Calculated properties

Calculations on Ba2FeAuN in P4/mmm with r²SCAN yield a V/N of 25.0 A^3/atom. With GGA-PBEsol, we obtain for Ga4PBi3 in R3m a V/N of 28.6 A^3/atom. With HISS, we obtain for Ga2Al3As4Sb in R3m a computed band gap E_g of 1.35 eV. With r2SCAN+D3(BJ), we obtain for BaSrZnB2O6 in Cm a V/N of 12.0 A^3/atom.